We ran DFT-PBEsol on orthorhombic CaCePd2As2 in Pmma (-0.8% uniaxial strain parallel to [001]) and found that its largest on-site spin moment is 0.246 μ_B, its total energy per atom referenced to zero strain is 0.520 meV per atom, its uniaxial stress (tension positive) is -0.920 GPa, its near-Fermi-level density of states (DOS, window half-width ≈ 0.4 eV) is 2.126 states/eV per atom and its spin polarization ratio near the Fermi energy is 14.21 %. When orthorhombic CdGe3Zn2O6 in Cmm2 is calculated with r2SCAN+rVV10, the density ρ is 5.400 g/cm^3, the mean distance to the closest neighbouring atom is 2.018 angstrom, the a-axis length is 5.263 angstrom, the lattice constant b is 15.75 angstrom and the mean distance d_avg of the 4 nearest atoms from the Ge site is 2.029 angstrom. When orthorhombic Ca3ZnO4 in Amm2 is calculated with DFT-PBEsol, the volume is 16.4 A^3/atom. When cubic CsSrH3 in Pm-3m is calculated with DFT-PBEsol, the volume is 22.1 A^3/atom. When orthorhombic Li2UO4 in Cmmm is calculated with DFT-PBEsol, the hole effective mass (harmonic mean over directions) is 2.582 mₑ, the VRH shear modulus G is 25.95 GPa, the Hill-averaged Young's modulus is 66.53 GPa, the VRH Poisson's ratio is 0.282 and the polycrystalline P-wave velocity is 3.802 km/s. We ran r2SCANh on triclinic C6H6In2F2O4 in P-1 (at p = 1 GPa) and found that its calculated minimum vertical band gap is 4.244 eV. When monoclinic Sc4InSeS2 in P2/m is calculated with SevenNet-l3i5 (machine-learned potential), the incompressibility is 89 GPa. When tetragonal Sr4CaS5 in I4/mmm is calculated with DFT (LDA), the ΔHf is -2.32 eV atom⁻¹. We ran DFT (r2SCAN) on monoclinic TiNb4N5 in C2/m and found that its volume is 10.5 A^3/atom. When B2 MnPd in Pm-3m (-1.2% biaxial strain in the (001) plane) is calculated with WC (remark: not the ground state; doubtful), the total energy per atom referenced to zero strain is -1.452 meV per atom. We ran B3PW91 on tetragonal Li2BaSiO4 in I-42m (biaxially strained by -1% in the (100) plane) and found that its calculated VBM–CBM gap is 6.78 eV. We ran DFT (r2SCAN) on tetragonal BaSrCaFeO6 in P4/nmm and found that its near-Fermi-level density of states (DOS, window half-width ≈ 0.4 eV) is 0.340 states/eV per atom, its spin polarization ratio near the Fermi energy is -88.42 %, its largest on-site spin moment is 2.393 μ_B and its energy relative to the ordered F-43m structure is -6.212 meV per atom. When orthorhombic MoAu2 in Immm is calculated with DFT (r2SCAN), the volume is 16.6 A^3/atom. We ran hybrid DFT (HSE06) on tetragonal UCuP2 in I4/mmm (biaxially strained by +1.5% in the (001) plane) and found that its near-Fermi-level density of states (DOS, window half-width ≈ 0.2 eV) is 0.244 states/eV per atom, its spin polarization ratio near the Fermi energy is 31.19 % and its largest on-site spin moment is 1.896 μ_B. We ran DFT (r2SCAN) on W2Co3Ni3 in R32 (+2.25% biaxial strain in the (0001) plane) and found that its volume is 11.9 A^3/atom. We ran DFT-PBEsol on tetragonal Y4Ag3Hg in P4/mmm and found that its volume is 23.4 A^3/atom. We ran PBEsol+SOC on tetragonal Cu5WSi4 in P4/mmm (remark: doubtful) and found that its near-Fermi-level density of states (DOS, window half-width ≈ 0.2 eV) is 0.469 states/eV per atom. When orthorhombic Pb4BiSbBr2 in Imma is calculated with DFT-PBEsol, the ΔHf is -0.29 eV atom⁻¹. We ran r2SCAN+D3(BJ) on 6R-TaS2 in R3m and found that its near-Fermi-level density of states (DOS, window half-width ≈ 0.2 eV) is 0.563 states/eV per atom. We ran hybrid DFT (HSE06) on monoclinic Sc3Au2Zn4 in C2/m and found that its near-Fermi-level density of states (DOS, window half-width ≈ 0.2 eV) is 0.386 states/eV per atom. When LiFe3C in Pm-3m is calculated with SevenNet-l3i5 (machine-learned potential), the polycrystalline P-wave velocity is 5.372 km/s, the transverse sound velocity vt of the polycrystalline aggregate is 1.772 km/s and the Debye temperature (elastic) is 272.2 K. We ran DFT (r2SCAN) on monoclinic Tl2PbBr4 in C2/m and found that its CBM effective mass is 0.30 mₑ. When RbAlP in C2/m (-0.8% uniaxial strain along [010]) is calculated with hybrid DFT (HSE06), the volume is 25.9 A^3/atom. When layered perovskite LaLiTiO4 (at p = 9 GPa) is calculated with hybrid DFT (HSE06), the calculated minimum vertical band gap is 4.601 eV. We ran PBEsol+SOC on monoclinic ZnAl2SnN4 in Pm and found that its calculated minimum vertical band gap is 0.796 eV. We ran DFT (LDA) on orthorhombic Sc2Se3 in Fddd (+3% uniaxial strain parallel to [001]) (remark: doubtful) and found that its CBM effective mass is 0.42 mₑ. We ran DFT (LDA) on tetragonal Zn2SeS in P-4m2 and found that its volume is 20.0 A^3/atom. We ran HSEsol on hexagonal Sb3S4 in P6_3/m and found that its volume is 23.9 A^3/atom. When C12H12S4 in P21/c (at 6 GPa) is calculated with TASK, the calculated minimum vertical band gap is 1.324 eV. We ran PET-MAD-S 1.6 (machine-learned potential) on Sn4SSe2Te in P4/mmm and found that its ΔHf is -0.36 eV atom⁻¹. We ran DFT (r2SCAN) on orthorhombic YSc2Pb4 in Immm and found that its ΔHf is -0.37 eV atom⁻¹. When rhombohedral InGa4Al2Sb7 in R3m (biaxially strained by -1.5% in the (0001) plane) is calculated with DFT-PBEsol, the volume is 29.0 A^3/atom.